formula  space group  functional  remark  E_mix (ref. HgGaSbTe and HgGaAsTe, both R3m) [meV per atom]
Hg3Ga3Sb2AsTe3  Cm  HISS+SOC  doubtful: it includes the strain energy of another functional's geometry  -1.453